Calculations on cubic CdTe in F-43m (under [100] uniaxial compressive stress) with RPBE yield a σ_true (compression positive) at compressive strain ε = 0.8% of 0.18 GPa, a σ_true (compression positive) at compressive strain ε = 2% of 0.43 GPa, a σ_true (compression positive) at compressive strain ε = 4% of 0.82 GPa, a σ_true (compression positive) at compressive strain ε = 6% of 1.16 GPa, a σ_true (compression positive) at compressive strain ε = 8% of 1.47 GPa and a σ_true (compression positive) at compressive strain ε = 10% of 1.74 GPa.